formula, symmetry, method, result
In3 K3 S8 Sn1, "R-3m, #166", r2SCAN+rVV10, electron density-of-states effective mass 0.47 m0; effective conduction band density of states (300 K) 8.1e+18 cm^-3; CB1–CB2 separation 0.81 eV; hole effective mass 0.94 m0; mdh* 6.1 m0; Nv at 300 K 3.8e+20 cm^-3
K1 Se4 Sn1 V1, "Pm, #6", r2SCAN+rVV10, electron density-of-states effective mass 3.4 m0; effective conduction band density of states (300 K) 1.6e+20 cm^-3; energy of the next same-spin conduction band above the lowest conduction band 0.42 eV; hole effective mass 0.96 m0; mdh* 3.0 m0; Nv at 300 K 1.3e+20 cm^-3
Cl6 Tl3 V1, "P21/c, #14", r2SCAN+U+rVV10, electron density-of-states effective mass 3.7 m0; effective conduction band density of states (300 K) 1.8e+20 cm^-3; energy of the next same-spin conduction band above the lowest conduction band 0.00 eV; separation between Ec↑ and Ec↓ 1.12 eV; hole effective mass 2.4 m0; mdh* 2.5 m0
C20H16ClNO, "P-1, #2", r2SCAN+rVV10, electron density-of-states effective mass 4.7 m0; effective conduction band density of states (300 K) 2.5e+20 cm^-3; CB1–CB2 separation 0.02 eV; hole effective mass 21 m0; mdh* 11 m0; Nv at 300 K 9.1e+20 cm^-3